Formula & Space group & Case & Functional & Remark & Result \\
\hline
monoclinic hafnium oxide & - & Mn atom occupying a Hf lattice site (Mn$_\text{Hf}$), -2 charge state with 5 unpaired e⁻ & DFT-r2SCAN & - & separation between manganese and its 7th closest neighboring oxygen atom 2.41 Å; k$_{stretch}$(Mn–O) for the 7th nearest O -0.6 eV/Å² \\
A-lanthanum oxide & - & Al–O defect pair (Al$_\text{La}$–O$_\text{i}$), charge +1, spin 1/2, about C1 symmetry, nucleus: O with 4 La at 2.36 to 2.41 Å and 1 O at 2.71 Å, 2.71 Å from the atom with the most spin & DD-PBE0 on HSE06 geometries & - & isotropic hyperfine parameter a for ¹⁷O -6.34 MHz; A$_{dip}$(¹⁷O) (A∥ = A$_{iso}$ + 2A_dip) -6.14 MHz; ¹⁷O nuclear quadrupole coupling e²Qq/h -0.36 MHz; site spin magnetisation (Voronoi-cell integration) 0.034 electrons \\
initially bare 4H-SiC(11$\bar{2}$0) slab + 18.6 F nm⁻² & - & removal of one surface atom as SiF3(g), 1.07 nm^2 surface supercell & RPBE//r²SCAN+rVV10 & not checked against measurements; a rebuilt layer, which a real surface needn't reach; an upper bound & energy cost of removal at the easiest site found, with any ligands abstracted from the surface 2.46 eV \\
S substituting for Ir at the Σ3 (112)[1$\bar{1}$0] symmetric tilt grain boundary in IrAl with the CsCl structure & - & one segregated atom for every 0.88 nm² of boundary & DFT-r2SCAN & not checked against measurements & ΔE$_{seg}$ for the lowest-energy segregation site, bulk IrAl substitutional reference (negative = attractive) -1.17 eV \\
the gas-phase protolysis MnCp2 + HCl → MnCpCl + CpH & - & - & transition-state theory with Eckart tunneling on ωB97M-V//ωB97X-D3(BJ) & this method missed its lab check on rates; a ground state's spin is unsure; a lower saddle may exist & log₁₀ of the second-order rate constant (cm³ molecule⁻¹ s⁻¹) in the infinite-pressure limit at 100 °C -14.8; log₁₀ of the second-order rate constant (cm³ molecule⁻¹ s⁻¹) in the infinite-pressure limit at 200 °C -14.4; log₁₀ of the second-order rate constant (cm³ molecule⁻¹ s⁻¹) in the infinite-pressure limit at 300 °C -14.1; log₁₀ of the second-order rate constant (cm³ molecule⁻¹ s⁻¹) in the infinite-pressure limit at 400 °C -13.9 \\
Si on Hf's site near the interface of monoclinic HfO2(001) on amorphous SiO2 & - & 1.3 Å from interface 1 on the m-HfO$_{2}$ side, 7-fold O-coordinated site & DFT-HSE06 & one site in one model; a metastable level; this method missed its lab check & 0/-1 trap level above the valence band edge of amorphous SiO$_{2}$ 6.01 eV; E$_{c}$ − E(0/-1), amorphous SiO$_{2}$ 1.46 eV; CTL (-1/-2) relative to the m-HfO$_{2}$ VBM 4.75 eV; (-1/-2) charge transition level below the CBM of monoclinic HfO$_{2}$ 0.93 eV; -1/-2 trap level above the valence band edge of amorphous SiO$_{2}$ 5.30 eV; E$_{c}$ − E(-1/-2), amorphous SiO$_{2}$ 2.17 eV \\
the asymmetric 52.2° grain boundary (5 -11 3)/(-5 -9 7) (Σ31) in fcc Al & - & - & DFT-r2SCAN & - & areal excess volume 0.35 Å \\
the gas-phase dissociation Mn(EtCp)(OH) → Mn(OH) + EtCp & - & - & B2GP-PLYP-D3(BJ)//ωB97X-D3(BJ) & not checked against measurements & bond dissociation energy (BDE) at 0 K 3.24 eV \\
ordered In$_{0.5}$Al$_{0.5}$P & No. 115 & Mn in an interstitial position (Mn$_\text{i}$) & DFT-HSE06 & a lower state may be missing; this method missed its lab check & highest stable charge state 2 e; minimum stable charge state 0.00 e \\
RhAl & Pm-3m & In on Al's site & DFT-r2SCAN & - & q$_{Bader}$(In) 0.68 e; magnetic moment on the In atom 0 μ_B; V$_{rel}$ 7.2 Å3; d$_{min}$(In-Rh) 2.65 Å; d$_{min}$(In-Al) 3.00 Å \\
WSi$_{2}$ (tungsten disilicide) & No. 139 & vacancy-mediated migration of Sc, substitutional on the W site, paired with V_W & DFT-r2SCAN & - & Bader charge on Sc in the most stable configuration 1.33 e; m_Sc, lowest-energy state 0 μ_B; relaxation volume in the lowest-energy state 3.3 Å3; closest Sc-Si contact in the lowest-energy structure 2.62 Å; closest Sc-W contact in the lowest-energy structure 3.20 Å \\
oxidative attack of ClO⁻ on the Si–Si bond of the SiH(OH)$_{2}$–SiH$_{3}$ cluster model of Si in water & - & 3 extra explicit H2O, [etchant] = 1 M, multistep oxidation pathway & PBE0-D3(BJ)/SMD//B3LYP-D4 & this method missed its lab check & ΔG of the reactant complex vs. separated reactants (25 °C) 4.6 kJ/mol; ΔG of TS1 for Si-O bond formation at 25 °C with respect to the separate reactants 35.8 kJ/mol; free energy of the adduct intermediate relative to the isolated reactants at 25 °C 20.7 kJ/mol; Gibbs energy of the second transition state relative to the separated reactants (Si-O forms, Si-Si breaks and O-Cl breaks, 25 °C) 29.5 kJ/mol; ΔG of the product complex vs. separated reactants (25 °C) -503.7 kJ/mol \\
α-gallium nitride & - & Ca–Sn defect pair (Ca$_\text{Ga}$–Sn$_\text{Ga}$), charge +1, spin 1/2, about C1 symmetry, nucleus: Sn with 4 N at 2.00 to 2.05 Å, part of the defect, 4.9 Å from the atom with the most spin & DD-PBE0 on HSE06 geometries & rough, as it's sensitive to the k-mesh; the isotropic part lacks core polarization & ¹¹⁹Sn isotropic hyperfine parameter 1.16 MHz; A$_{dip}$(¹¹⁹Sn) (A∥ = A$_{iso}$ + 2A_dip) -0.20 MHz \\
Mo & Im-3m & I migration by the interstitial mechanism & r²SCAN+rVV10 on rescaled r²SCAN geometries & not checked against measurements; the small cell strains the interstitial, raising its energy; the small cell strains the saddle, raising its energy & migration energy for three-dimensional diffusion excluding zero-point energy 0.56 eV; energy barrier to diffusion in 3D with zero-point vibrational energy from r2SCAN 0.55 eV \\
silicon (100) surface in the 2×1 reconstruction with one hydrogen atom bonded to each dimer atom & - & C atom (in C5H7CuO2; bonded to O and 2 C; one of 2 alike) of the adsorbed product of the step Si-H* + Cu(acac)2 → Si-Cu(acac)* + Hacac, adsorbed at an areal density of 0.85/nm² & PBEsol ΔSCF on r²SCAN+rVV10 geometries & not checked against measurements; the product may have lower forms; less sure, as electrons probably drifted into a level that the hole pulls down & C 1s chemical shift referenced to the carbon atom bonded to 4 H in the free CH$_{4}$ molecule 0.25 eV \\
polar orthorhombic (Pca21) ZrO$_{2}$ with S on 1.56% of the anion sites & - & unstressed Zr$_{32}$O$_{63}$S supercell, single-domain, long axis labelled 1, positive 3 along the polarization relative to the fluorite parent phase & DFT-PBEsol & not checked against measurements & second-order elastic constant C11 360 GPa; second-order elastic constant C22 360 GPa; second-order elastic constant C33 345 GPa; second-order elastic constant C23 122 GPa; second-order elastic constant C13 108 GPa; second-order elastic constant C12 147 GPa \\
gaseous CrO2 & - & name: chromium dioxide & binary-encounter-Bethe (BEB) theory on Hartree-Fock orbitals with an ωB97M-V threshold & not checked against measurements; its ionization threshold is unsure & σ$_{ion}$ (total, electron impact, 12 eV) 0.113 Å²; σ$_{ion}$ (total, electron impact, 15 eV) 0.480 Å²; σ$_{ion}$ (total, electron impact, 20 eV) 1.59 Å²; σ$_{ion}$ (total, electron impact, 30 eV) 3.30 Å²; σ$_{ion}$ (total, electron impact, 50 eV) 4.95 Å² \\
Ti & P63/mmc & P migration by the interstitial mechanism & RPBE on rescaled r²SCAN geometries & not checked against measurements; reaching this path from the most stable site may cost more & migration energy for three-dimensional diffusion excluding zero-point energy 1.09 eV; energy barrier to diffusion in 3D with zero-point vibrational energy from r2SCAN 1.06 eV \\
low-cristobalite SiO$_{2}$(101) (single-silanol coverage: 4.9 nm⁻²) & - & band of the Si-O stretch of OH bonded to Mo and Si (one mode per cell) at the reacting site after the step O-MoOCl3* + H → O-MoOCl2* + HCl (earlier: MoOCl4 binds at O-H and loses Cl as HCl), supercell cross-section 1.6 nm² & r²SCAN+rVV10 & the product may have lower forms & mean bond distance of the stretching bonds 1.675 Å; longitudinal interatomic force constant (Cartesian IFC) of the bond 19.0 eV/Å² \\
NH$_{3}$(ads) on Rh(100) & - & - & detailed balance with unit sticking on r²SCAN+rVV10//rev-vdW-DF2 & the same calculation in rev-vdW-DF2 missed its lab check on binding energies & log10(k$_{des}$/s⁻¹) at 200 °C 2.2; log10(k$_{des}$/s⁻¹) at 300 °C 4.3; log10(k$_{des}$/s⁻¹) at 400 °C 5.8 \\
(110) face of bare tantalum & - & ordered monolayer of the carboxylic acid C13H23F3O2 (R-COOH → RCOO* + ½ H2, R = 12,12,12-trifluorododecyl) & optB88-vdW on rev-vdW-DF2 geometries & this kind of calculation missed its lab check; at one density or more, a carboxylate has bent over, and binds through its carbon too & packing density with the lowest energy per molecule among 3.26, 3.72 and 4.35 3.26 molecules/nm² \\
first transition state in the aqueous cleavage of the Si-Si bond of Si(SiH$_{3}$)(OH)$_{2}$-SiH$_{3}$ (a cluster model of silicon) by HF & - & 6 further explicit waters, etchant at 1 mol/L, associative path; at this point: Si-F forms & ωB97M-V/SMD//B3LYP-D4 & - & WBI of the Si–Si bond to the leaving group 0.93; q$_{IAO}$(central Si) 1.07 e; IAO partial charge of the leaving silicon atom 0.35 e; Wiberg bond index of the forming Si–F bond 0.16 \\
bixbyite In2O3 & Ia-3 & Mo on In's site next to interstitial O, charge +1, on the In site with 6 O at 2.13 to 2.23 Å, atom: Mo with 7 O at 1.80 to 2.41 Å, part of the defect & DFT-r2SCAN & - & net Bader charge on Mo in the ground state 2.78 e \\
amorphous InGaZnO$_{4}$ with an amorphous HfO$_{2}$ overlayer & - & O atom (bonded to 3 Zn at 1.92 to 2.09 Å and 1 In at 2.10 Å; 2.9 Å from the defect's centre; 0.2 Å into the amorphous InGaZnO4 from the interface) at an O vacancy with added F (charge +1; 0.9 Å into the amorphous InGaZnO4 from the interface) in a stack & r²SCAN ΔSCF on HSE06 geometries & atoms' shifts narrowly missed their lab check; one small model of the interface; includes a wider rearrangement of the stack & O 1s core-level shift relative to the same atom in the defect-free structure 0.73 eV \\
bimolecular gas-phase addition step HBr + WOCl$_{4}$ → W(OH)BrCl$_{4}$ & - & - & ωB97X-D3(BJ) & - & singlet TS entropy relative to isolated reactants (T = 298 K, p = 1 bar) -144.0 J/(mol K); ΔZPE‡ (singlet, relative to separated reactants) -1.1 kJ/mol \\
Cu (copper) & No. 225 & atomic Br adsorbate on the (111)-oriented surface, vicinal (332) face without reconstruction, 11.7 Å terraces separated by close-packed B ledges (triangular microfacets), one Br per 7.6 Å of ledge, occupying an fcc hollow at the centre of the terrace and bonding to 3 terrace Cu & DFT-PBEsol & - & z − z(unrelaxed terrace) 1.95 Å; d$_{min}$(Br-Cu) 2.46 Å \\
missing O atom near the interface of a SiO$_{2}$ film on Si(001) & - & 0.1 Å into the Si from interface 1, total charge 0, reaction: Si-Si + HCl → Si-Cl + H-Si & r²SCAN+rVV10 & one path at one site in one model; not checked against measurements & E$_{IS}$ − E(site⁰) − E(HCl, gas) -0.38 eV; apparent reaction barrier measured from the isolated neutral site and gaseous HCl 0.69 eV; final-state energy on the reaction path, measured from the unreacted neutral site and isolated HCl -0.09 eV \\
rutile GeO2 & P42/mnm & vanadium (V, which isn't a vacancy) on Ge's site, net spin 1 μB at charge 0 and 2 μB at charge -1 & DFT-HSE06 & such energies were too low in their lab check & vertical PL energy, conduction band electron captured by the defect at q = 0 0.20 eV; vertical optical transition energy for electron ionization at q = -1 1.98 eV; vertical emission energy for radiative hole capture at charge state -1 1.79 eV; E$_{abs}$ for hole photoemission to the valence band from q = 0 (vertical) 3.57 eV \\
interstitial O near the a-Al$_{2}$O$_{3}$/a-SiO$_{2}$ interface & - & 5.5 Å deep in the amorphous Al$_{2}$O$_{3}$ measured from interface #2, number of bonds: 1 to O for charge +2 e, 2 to Al for charge -2 e & HISS & one site in one model; includes a wider rearrangement of the stack; not converged with the cell's size; the same calculation in HSE06 missed its lab check & +1/0 trap level above the valence band edge of amorphous Al$_{2}$O$_{3}$ 2.23 eV \\
amorphous In-Ga-Zn oxide (In:Ga:Zn = 3:1:1) & - & Ga atom (neighbours O at 1.88, 1.93, 1.95, 1.95 and 1.98 Å; nearest metal Zn at 2.90 Å; 2.38 Å from the defect) at interstitial H (charge +1; as a hydroxyl; nearest metals Ga at 2.4 Å, In at 2.6 Å, Ga at 2.6 Å, In at 2.9 Å and In at 2.9 Å) & HSE06 on r²SCAN geometries & such values missed their lab check; a learned potential made the glass & gallium-71 quadrupolar coupling C_Q 16.4 MHz; asymmetry parameter of the nuclear quadrupole interaction 0.27 \\
NbB$_{2}$ (niobium diboride) & No. 191 & Cl in an interstitial position (Cl$_\text{i}$), energetically most favorable site, gaseous Cl$_{2}$ as the Cl reservoir & RPBE on rescaled r²SCAN geometries & not checked against measurements; the real crystal is probably full of vacancies, unlike this ideal one; the small cell strains the interstitial, raising its energy & solution energy E$_{sol}$ excluding zero-point energy 11.26 eV; ZPE-corrected solution energy (ZPE from r2SCAN) 11.33 eV \\
non-crystalline In–Ga–Zn oxide with [In]:[Ga]:[Zn] = 5:1:6 & - & Zn atom (bonded to 4 O; 3.01 Å from the defect) at an O vacancy holding one H (charge -1; as H on metal; the missing O was bonded to 1 In and 2 Zn; nearest metals Zn at 1.9 Å, Zn at 2.0 Å, In at 2.4 Å, In at 2.7 Å and Zn at 2.8 Å) & DFT-r2SCAN & not checked against measurements; a learned potential made the glass; metals trap two of the electrons, and in HSE06 such forms are almost never as stable as charge +1; without the cell's charged background, about 0.2 eV higher per unit of positive charge; with the core hole its sign may differ & initial-state Zn 1s core-level binding energy shift relative to the Zn average in the defect-free film 0.30 eV; defect-induced initial-state shift in the Zn 1s binding energy of the same atom 0.03 eV \\